DFT results

Formula & Case & Theory & Remark & Result \\
\hline
clean Mo(110) surface & Al atom (in CH3Al; bonded to C, and to 4 Mo of the surface) of reacted AlMeCl2 (split into CH3Al (on Mo) and 2 × Cl (on Mo)), adsorbed at an areal density of 0.89/nm² & r2SCAN+rVV10 & other products may be lower & Al–C bond length 1.95 Å; shortest Al(adsorbate)–Mo(surface) bond length 2.59 Å; Al-Mo bond length to surface (max) 3.01 Å; vertical distance above the highest heavy atom of the adsorbate-free surface 2.1 Å \\
amorphous SiO2 with an OH coverage of 4.1 nm⁻² & etch step (*O)2Si(OH)2 + HF(g) + NH3(g) → (*O)SiF(OH)2 + *OH + NH3(g) (HF breaking the Si-O back bond, with NH3 as the proton's relay), 1.45 nm² cell, Si site starting with 1.60, 1.63, 1.64 and 1.64 Å bonds to O & r2SCAN+rVV10 & not checked against measurements; a proton is already shared or passed in the adsorbed state; one patch of a glass that a learned potential made; one site of one small amorphous model; the surface is metastable, as it has a lower form & E_ads of both molecules together before reaction (negative if bound) -1.83 eV \\